Simulation summary

crystal & space group & system & method & calculated band gap [eV] \\
\hline
TiMo3Te8 & Pm & sheet, 1 layer & PBE+D3(BJ) & 0.00 \\
InGaSSe & R3m, rhombohedral & freestanding sheet, 1-layer-thick film & PBE0 & 3.51 \\
HfZrO4 & P21/m & (010) surface, 7.1 Å film & HSE06@PBE & 5.39 \\
GeSiO4 & P21 & (001) surface, 7.0 Å film & HSE06@PBE & 4.88 \\
RhCuAl4 & I422 & (100) surface, 12.1 Å film & LDA & 0.00 \\
Ba2HfZrS3O3 & Cmmm, orthorhombic & - & HSE06@PBE & 2.42 \\
MgCdSi2As4 & I-4, tetragonal & - & r²SCAN+D3(BJ) & 1.58 \\
PdZn & R-3m & - & PBE & 0.00 \\